Calculated properties

TaFe$_2$ [Fd$\bar{3}$m]
functional: r²SCAN
formation energy from the elements: -0.08 eV atom⁻¹
experiment: TaFe2 (P63/mmc): formation enthalpy -13.8 kcal/mol, or -0.199 eV/atom (298 K)

RhSiSe [P2$_1$/c], spin-unpolarized
functional: r2SCAN+rVV10
formation energy from the elements: -0.67 eV atom⁻¹

Bi$_2$Mg$_9$Te$_6$ [C2]
functional: r2SCAN+rVV10
formation energy from the elements: -0.76 eV atom⁻¹

ZnMn$_3$O$_4$ [I$\bar{4}$2m]
functional: r²SCAN
formation energy from the elements: -1.82 eV atom⁻¹

TbMo$_2$Fe$_{10}$ [Immm]
functional: r²SCAN
formation energy from the elements: 0.06 eV atom⁻¹

WRe$_3$C$_2$ [P3m1]
functional: r²SCAN
formation energy from the elements: -0.04 eV atom⁻¹

NbRuWTe6 [P-1]
functional: r2SCAN+rVV10
formation energy from the elements: -0.33 eV atom⁻¹

Fe$_2$SiO$_3$Se [Pbcm]
functional: r2SCAN+rVV10
formation energy from the elements: -1.71 eV atom⁻¹

WOs$_9$ [P6$_3$/mmc]
functional: r²SCAN
formation energy from the elements: -0.03 eV atom⁻¹

Mn$_2$Au$_2$O$_5$ [P$\bar{1}$]
functional: r2SCAN+U
formation energy from the elements: -1.24 eV atom⁻¹

PaOs$_3$B [P$\bar{6}$m2]
functional: r²SCAN
formation energy from the elements: -0.15 eV atom⁻¹

Mn4Si [Pm-3m]
functional: r²SCAN
formation energy from the elements: 0.42 eV atom⁻¹